Simulation summary

crystal; space group; theory; result
AgAuBeGeS4; I-4; r2SCAN; effective mass of electrons 0.19 m_e
N2IBrCl2; P-1; HSE06+D3(BJ); "Voigt–Reuss–Hill shear modulus 3.44 GPa; Hill-averaged Young's modulus 8.66 GPa; NBrCl–NICl mixing energy (P-1 endmembers as reference) 1.207 meV/atom; νH 0.261"